Computed values

With transition-state theory on HSE06-D3(BJ)//r²SCAN+rVV10, we obtain for (cyclopentadienyl)tris(dimethylamido)hafnium adsorbed on SiO2(101) in the α-cristobalite phase functionalized with Si-H groups at 4.9 nm⁻² (1.63 nm² cell) (remark: not checked against measurements) a 150 °C rate constant for desorption as the intact molecule, as log10(k/s⁻¹) of 11.1 and a 250 °C rate constant for desorption as the intact molecule, as log10(k/s⁻¹) of 12.6.